Task: estimate the r²SCAN result for a Ga atom (bonded to 4 O; 3.85 Å from the defect) at an O vacancy (charge 0; the missing O was bonded to 3 In and 1 Zn; nearest metals In at 1.5 Å, In at 2.0 Å, In at 2.4 Å, Zn at 2.5 Å and Zn at 3.1 Å) in InGaZnO4 in the amorphous phase (remark: such values missed their lab check; a learned potential made the glass).
Answer: quadrupole coupling C_Q of ⁷¹Ga -10.8 MHz and field-gradient asymmetry η 0.69